Simulation summary

formula; symmetry; case; theory; remark; result; experiment
α-cristobalite SiO2(101) with 4.9 single silanols per nm²; -; N atom (bonded to 2 C and Al) of intact adsorbed Al(NMe2)3, coverage 0.61 per nm²; HSE06 ΔSCF on r²SCAN+rVV10 geometries; "not checked against measurements; at best metastable, as a reacted form is lower"; core-level N 1s binding-energy shift (relative to N bonded to 2 C and Al in gaseous Al(NMe2)3) -0.18 eV; -
HCN adsorbed on Si-terminated t-WSi₂(112); -; -; rev-vdW-DF2; "this method missed its lab check; the surface itself rearranges"; "adsorption energy (negative if bound) -1.60 eV; formation energy (against CH4(g), NH3(g) and H2(g)) 1.62 eV"; -
elementary step Ta(HI)(NH)(ad) → Ta(NH)(ad) + HI(ad) on ε-TaN(10-11) terminated by N atoms; -; -; harmonic transition-state theory on optB88-vdW//rev-vdW-DF2; the same calculation in rev-vdW-DF2 missed its lab check on barriers; "log10 of the forward rate constant in s⁻¹ (200 °C) 5.1; log10 of the forward rate constant in s⁻¹ (300 °C) 6.5; log10 of the forward rate constant in s⁻¹ (400 °C) 7.5; log10 of the backward rate constant in s⁻¹ (300 °C, per site at unit coverages) 4.4"; -
thermal ALD of NiSi2 on Si-terminated NiSi2(111) from Ni(CH2CHCH2)Cp, then Si2H6; -; doses: 10 Pa for 2 s then 100 Pa for 10 s, with 5 s purges; a mean-field microkinetic model on optB88-vdW//rev-vdW-DF2 (worse than guessing on published processes); "this model missed its lab check; growth from the precursor alone may be false; the model has no sink for the precursor's carbon, so any that stays limits growth; self-limited growth"; "net Ni growth per cycle (200 °C) 5.0 atoms/nm²; net Si growth per cycle (200 °C) 10 atoms/nm²; net Ni growth per cycle (300 °C) 7.7 atoms/nm²; net Si growth per cycle (300 °C) 15 atoms/nm²; net Ni growth per cycle (400 °C) 7.5 atoms/nm²; net Si growth per cycle (400 °C) 15 atoms/nm²"; -
nitrided SiO2 on the polar faces of 4H-SiC; -; "C atom (bonded to 1 H at 1.11 Å and 3 Si at 1.90 to 1.97 Å; bonded to the added H; 3.8 Å into the 4H-SiC from the interface at the Si face (0001) of 4H-SiC) at interstitial H (charge +1; 4.5 Å into the 4H-SiC from the interface at the Si face (0001) of 4H-SiC) in a stack"; r²SCAN ΔSCF on HSE06 geometries; "atoms' shifts narrowly missed their lab check; one small model of the interface"; core-level C 1s binding-energy shift (relative to the mean line inside the 4H-SiC without the defect) 1.61 eV; -
shorted BaTiO₃ FeCAP (P4mm phase, (001) orientation) with SrO-terminated SrRuO₃(001) on both sides; -; ferroelectric thickness 17 cation layers, TiO₂ terminal planes, -2.2% strain along both in-plane axes, cubic perovskite SrRuO₃ contacts strained to match the film, ideally abrupt interfaces, one domain; TASK on r²SCAN+rVV10 geometries; "not checked against measurements; sensitive to spin; a band edge is near the Fermi level in r2SCAN+rVV10, so carriers may spill into the film"; out-of-plane electric field in the film (negative if it opposes the polarization) -4.2 MV/cm; -
4H-SiC; P6₃mc, #186; boron incorporated on the carbon sublattice (B_C), quasi-cubic C site, spin moment 1 μB in charge state 0 and 0 μB in charge state -1; DD-r²SCAN; -; "transition level above valence band (0/-1) 0.75 eV; transition level below conduction band (0/-1) 2.76 eV"; SiC (4H, P63mc): defect level above the valence band = 300 meV (for B, acceptor, shallowest level), defect level above the valence band = 0.3 eV (for B, acceptor)
gaseous MnMe(CO)⁺; -; sextet, cation of: carbonyl(methyl)manganese; ωB97X-D3(BJ); -; "shortest Mn-C distance (center to ligand) 1.991 Å; longest Mn-C distance (center to ligand) 2.348 Å; C-Mn-C angle 180 degrees"; -